Simulation summary

crystal, symmetry, functional, result
monoclinic RbNaAuAs, P2_1/m, r2SCAN+rVV10 shifted to the HSE06 gap, "refractive index along the b axis at 589 nm 3.33; n (λ = 589 nm, E at 36° to c) 2.73; 589 nm refractive index along an indicatrix axis inclined at 52° to a 3.70"
orthorhombic BaVN3, Cmcm, r²SCAN, intraband plasma frequency 0.99 eV; Fermi velocity v_F (rms) 2.20 ×10⁵ m/s; product of electrical resistivity ρ and carrier mean free path λ 127 ×10⁻¹⁶ Ω m²; min. plasma freq. 0.55 eV; largest intraband plasma frequency 1.30 eV; resistivity–mean free path product along the best axis 68.2 ×10⁻¹⁶ Ω m²
trigonal Zr3Mn8Al, P3m1, r²SCAN, net magnetic moment μ 0.0 μB/atom
C7H9Br4NTi, Aea2, r2SCAN+rVV10, conduction-band effective mass along a 16 m0; electron effective mass along b 38 m0
Sc4Ni2In5, P2/m, r²SCAN, "abs. cross section per particle volume (small sphere in water, 400–700 nm) 17 μm²/μm³; abs. cross section per particle volume (small sphere in water, 700–1350 nm) 5.3 μm²/μm³"
Ru2Rh4Pt3, C2/m, r²SCAN, heat of formation 0.0 eV per atom
tetragonal Sn2BiTe, I4_1/amd, r2SCAN+rVV10, density of states at the Fermi level 0.46 per eV per atom
Hf3Zr2As2, C2/m, r²SCAN, magnitude of e²qQ/h at the As site 36.8 MHz; highest-frequency As NQR line 21.1 MHz